compound; functional; remark; result
gas-phase ligand-exchange reaction ReF6 + Al(CH3)2Cl → ReClF5 + Al(CH3)2F; r²SCAN-D4//ωB97X-D3(BJ); "not checked against measurements; strong spin-orbit coupling is left out"; transition-state enthalpy (298 K, doublet, step 2 of 2) relative to infinitely separated reactants -22.6 kJ/mol
gas-phase oxidative addition of HI to RuCl2(CO)2 to form RuHCl2I(CO)2; r²SCAN-D4//ωB97X-D3(BJ); "the same calculation in ωB97M-V missed its lab check on activation energies; one step's saddle wasn't found in DFT"; H(TS) − ΣH(isolated starting reactants) at 298 K for step 1 of 2 on the singlet path 81.2 kJ/mol